compound, space group, system, functional, isomer shift (IS) at the Sn site relative to CaSnO3 or SnO2 [mm/s], ΔEQ(Sn) [mm/s], electric field gradient Vzz at Sn [×10²¹ V/m²], EFG asymmetry parameter η at the Sn site
Ag1 Ce1 Sn1, "P6_3mc, No. 186", 119Sn Mössbauer spectrum, r2SCAN, 1.82, -0.38, 4.57, 0.02
Fe3 Sn1, "Pmmn, No. 59", 119Sn Mössbauer spectrum, r2SCAN, 1.48, -0.23, 2.66, 0.40
Hf1 Ir4 Sn1 Zn2, "P4/mmm, No. 123", 119Sn Mössbauer spectrum, r2SCAN, 1.06, 0.19, -2.30, 0.00
Nb3Ru4Sn, Pmma, 119Sn Mössbauer spectrum, r2SCAN, 1.26, 0.26, -2.79, 0.85